Calculated properties

r2SCAN run on AcVO4 (P21/c) finished: maximum directional lattice thermal conductivity at 600 K from the Boltzmann transport equation with r2SCAN = 1.27 W/mK
r2SCAN run on SrAl2O4 (P21), temperature: 600 finished: maximum directional lattice thermal conductivity at 600 K from the Boltzmann transport equation with r2SCAN = 1.96 W/mK, isotope-pure κph at T = 600 K, averaged over directions (BTE, r2SCAN) = 1.86 W/mK, four-phonon contribution to the total scattering rate of heat-carrying phonons at 600 K (BTE, r2SCAN) = 17.0 %, phonon MFP at 50% of cumulative κL at 600 K from the Boltzmann transport equation with r2SCAN = 11.5 nm, lattice thermal conductivity along the a axis at 600 K from the Boltzmann transport equation with r2SCAN = 1.95 W/mK, κ_lat,b (600 K, BTE, r2SCAN) = 1.71 W/mK
r2SCAN run on wollastonite (CaO3Si) (P-1, triclinic) finished: maximum directional lattice thermal conductivity at 600 K from the Boltzmann transport equation with r2SCAN = 3.53 W/mK
r2SCAN run on Al3LaO7Sr (Cmm2, orthorhombic), temperature: 600 finished: maximum directional lattice thermal conductivity at 600 K from the Boltzmann transport equation with r2SCAN = 2.23 W/mK, isotope-pure κph at T = 600 K, averaged over directions (BTE, r2SCAN) = 1.91 W/mK, four-phonon contribution to the total scattering rate of heat-carrying phonons at 600 K (BTE, r2SCAN) = 22.0 %, phonon MFP at 50% of cumulative κL at 600 K from the Boltzmann transport equation with r2SCAN = 9.3 nm, lattice thermal conductivity along the a axis at 600 K from the Boltzmann transport equation with r2SCAN = 1.96 W/mK, κ_lat,b (600 K, BTE, r2SCAN) = 2.23 W/mK
r2SCAN run on kyanite (Al2O5Si) (P-1, triclinic) finished: maximum directional lattice thermal conductivity at 600 K from the Boltzmann transport equation with r2SCAN = 12.25 W/mK
r2SCAN run on Ba6SrYb2Al6O18 (R-3m), temperature: 600 finished: maximum directional lattice thermal conductivity at 600 K from the Boltzmann transport equation with r2SCAN = 0.94 W/mK, isotope-pure κph at T = 600 K, averaged over directions (BTE, r2SCAN) = 0.90 W/mK, four-phonon contribution to the total scattering rate of heat-carrying phonons at 600 K (BTE, r2SCAN) = 25.0 %, phonon MFP at 50% of cumulative κL at 600 K from the Boltzmann transport equation with r2SCAN = 4.1 nm, lattice thermal conductivity along the a axis at 600 K from the Boltzmann transport equation with r2SCAN = 0.94 W/mK, κ_lat,b (600 K, BTE, r2SCAN) = 0.94 W/mK
r2SCAN run on coesite (O2Si), temperature: 600 finished: maximum directional lattice thermal conductivity at 600 K from the Boltzmann transport equation with r2SCAN = 4.99 W/mK, isotope-pure κph at T = 600 K, averaged over directions (BTE, r2SCAN) = 4.24 W/mK, four-phonon contribution to the total scattering rate of heat-carrying phonons at 600 K (BTE, r2SCAN) = 26.0 %, phonon MFP at 50% of cumulative κL at 600 K from the Boltzmann transport equation with r2SCAN = 6.6 nm, lattice thermal conductivity along the a axis at 600 K from the Boltzmann transport equation with r2SCAN = 4.52 W/mK, κ_lat,b (600 K, BTE, r2SCAN) = 3.42 W/mK
r2SCAN run on Be3P2Se2Si (P-4m2, tetragonal), temperature: 600, grain: 20 finished: maximum directional lattice thermal conductivity at 600 K from the Boltzmann transport equation with r2SCAN = 35.15 W/mK, isotope-pure κph at T = 600 K, averaged over directions (BTE, r2SCAN) = 32.88 W/mK, four-phonon contribution to the total scattering rate of heat-carrying phonons at 600 K (BTE, r2SCAN) = 12.5 %, phonon MFP at 50% of cumulative κL at 600 K from the Boltzmann transport equation with r2SCAN = 56.5 nm, lattice thermal conductivity along the a axis at 600 K from the Boltzmann transport equation with r2SCAN = 35.15 W/mK, κ_lat,b (600 K, BTE, r2SCAN) = 35.15 W/mK